First-principles data

At the r2SCAN level, Ni3Rh2Cu [Fddd, no. 70] shows a plasma energy ħω_p of 3.70 eV, an rms Fermi velocity ⟨v_F²⟩^(1/2) of 2.67 ×10⁵ m/s, an electrical resistivity times electron MFP of 12.5 ×10⁻¹⁶ Ω m², a minimum plasma energy ħω_p of 3.37 eV, a Drude plasma energy (maximum over directions) of 3.89 eV and a resistivity–mean free path product along the best axis of 11.7 ×10⁻¹⁶ Ω m².